First-principles data

r2SCAN+SOC predicts that MoRuCu [#107] has a density of states within about 0.2 eV of the Fermi level of 0.892 states/eV per atom.
PBE0 predicts that kesterite Cu2ZnSnSe4 [I-4] has a calculated smallest direct gap of 1.401 eV. Measurements on Cu2ZnSnSe4 (I-4) find a band gap of 1.0 eV (tetragonal).